Simulation summary

- (001) Co1 Mn3 Pd2 surface (space group P4/mmm, No. 123): DFT (r2SCAN) surface formation energy 1.80 J/m²
- MgSnN2 (magnesium tin nitride) (space group Pna2_1, No. 33), (110) face: DFT (r2SCAN) (remark: may be polar) surface formation energy 1.84 J/m²
- (401) As2 S2 Te1 surface (space group Cmc2_1, No. 36): r²SCAN+rVV10 surface formation energy 0.33 J/m²
- (11-20) hexagonal tricopper phosphide surface: r²SCAN+rVV10 surface formation energy 1.11 J/m²